First-principles data

formula; system; theory; mean distance from Cl to 2 Zr neighbours (for the defect's Cl) [Å]; net spin moment [μB]
m-ZrO2; Cl_O center, C1-symmetric defect at the 3-fold O site, q = -1; r2SCAN meta-GGA; 2.443; 0